First-principles data

compound  symmetry  system  method  result
Y2Te3S2  Cmcm  -  r2SCAN, from the Fermi surface  mean plasma frequency 6.20 eV
CsGaTe2  P41212  -  r2SCAN+rVV10  calculated band gap 1.83 eV
Ca2ScTaO6  P-1  -  r²SCAN  mass density 5.45 g cm⁻³; energy relative to competing phases 46 meV/atom; crystal binding energy relative to isolated atoms 6.78 eV per atom
V5Ge3  P6_3/mcm  -  r²SCAN  magnetic moment per atom 0.20 μB per atom
GaTa3N6  Cmc2_1  -  r2SCANh, of the electrons alone, at long wavelengths  double refraction 0.147; optical index n 3.128
TaSiAs  P4/nmm  spin-orbit: if heavy  the bands' velocities (r2SCAN, with PBEsol's spin-orbit correction)  r2SCAN plasma frequency 2.22 eV
Na2TiSe3  C2/m  -  r2SCAN+rVV10  calculated band gap 0.93 eV
KCu2ScB2S6  P-3  -  HSEsol  magnetic moment per atom 0.00 μB per atom